DFT results

tetragonal Zr₂MnRh [P4/mmm], P4/mmm site ordering, fraction of unlike pairs = 67%
functional: RPA@r2SCAN
total energy with respect to the P4/mmm configuration with 33% unlike-atom pairs: 49.00 meV per atom